Computed values

We ran PET-OMat-S (machine-learned potential) on Th3Ge2 in P4/mbm and found that its E_f is -0.69 eV/atom.

We ran HSE06 hybrid DFT on Pb substituting for Ge in Ca4GeN4 in P21/c (1 in 4) and found that its calculated widest gap in the density of states around EF is 2.253 eV and its calculated energy separation between the highest filled and lowest empty states is 2.253 eV.

When half-Heusler YAuSn in F-43m is calculated with r2SCAN meta-GGA, the cell parameter a is 6.699 Å.

We ran WC on the (001) surface of TaMo2 in Cmcm (6.7 Å film) (remark: doubtful: it includes the strain energy of another functional's geometry) and found that its surface energy γ is 3.31 J m-2.

When the (001) facet of Ta2C in Pbcn, orthorhombic (8.1 Å film) is calculated with DFT (PBEsol), the work function is 3.70 eV.

When a nanosheet of tetradymite (Bi2Te2S) in R-3m, rhombohedral (1 layer) is calculated with LDA (VWN), the CBM effective mass is 0.09 m0.

We ran r2SCAN+D3(BJ)-ATM on W2MoGe6 in C222 and found that its volume per atom is 14.9 A^3/atom.

We ran DFT (PBE) on a nanosheet of WMoO6 in Pmn2_1, orthorhombic (2 layers) and found that its electron affinity (EA) is 7.64 eV.

When K2H4PN in Pm is calculated with MACE-MPA-0+D3(BJ) (machine-learned potential), the E_f is -0.42 eV/atom.

When Zr_{i}× in HfZr3O8 in Amm2, orthorhombic (24-atom cell, from the pure elements) is calculated with DFT (PBE) (remark: doubtful: it includes the strain energy of another functional's geometry), the E_f is 3.87 eV.

We ran PET-OMat-S (machine-learned potential) on Pt4Se4TeS3 in P3m1, trigonal (remark: doubtful: it includes the strain energy of another functional's geometry) and found that its mixing energy relative to PtSeTe and PtSeS in the P3m1 structure is 9.884 meV/atom.

When Vac_{O}× in GaAlO3 in R-3, rhombohedral (40-atom cell, from the pure elements) is calculated with MACE-MPA-0+D3(BJ) (machine-learned potential), the E_f is 6.09 eV.

When Ni_{Si}× in ScNi2Si2 in I4/mmm, tetragonal (25-atom cell, from the pure elements) is calculated with DFT (PBE), the E_f is 1.47 eV.

We ran MACE-MPA-0 (machine-learned potential) on HfZrTiN3 in Imm2 and found that its volume per atom is 11.3 A^3/atom.

When Bi_{Ge} in ThRu2Ge2 in I4/mmm, tetragonal (1 in 10) is calculated with r2SCAN meta-GGA, the near-Fermi-level density of states (DOS, window half-width ≈ 0.4 eV) is 0.435 states/eV per atom.

When I_{Se} (site 1 of 3) in Al2Se3 in Cc, monoclinic (1 in 18) is calculated with PBEsol+D3(BJ) (remark: doubtful: it includes the strain energy of another functional's geometry), the energy of substitution is 1.32 eV.

When the (110) facet of Re2AlB2 in Cmmm, orthorhombic (11.7 Å film) is calculated with PET-MAD-S 1.6 (machine-learned potential), the surface energy γ is 2.89 J m-2.

We ran PBE0 on HfZrBr4Cl4 in P2 and found that its calculated band gap is 4.80 eV.

We ran r2SCAN meta-GGA on a nanosheet of ScInSb4Se8Br2 and found that its electron affinity (EA) is 4.22 eV.

When H_{i}× in WGeSi in I4mm, tetragonal (27-atom cell, from the pure elements) is calculated with PET-OMAD-S (machine-learned potential), the E_f is 1.01 eV.

When Si3C2Sn in Cm, monoclinic is calculated with rev-vdW-DF2, the volume per atom is 16.3 A^3/atom.

When the (010) surface of HfTiSi2 in P21/m (5.6 Å film) is calculated with DFT (PBEsol), the near-Fermi-level density of states (DOS, window half-width ≈ 0.2 eV) is 0.522 states/eV per atom.

We ran DFT-LDA on TiNbSi4 in Pmma, orthorhombic and found that its near-Fermi-level density of states (DOS, window half-width ≈ 0.4 eV) is 0.357 states/eV per atom.

We ran DFT (PBEsol) on a (11-20)-cut slab of CdHgS2 (about 8 Å thick, with Te for the outermost S) and found that its average nearest-neighbor distance ⟨dNN⟩ is 2.570 Å, its geometric thickness (center to center of the outermost atoms) is 7.431 Å and its distance from a substituted site to the nearest host atom in the film is 2.731 Å.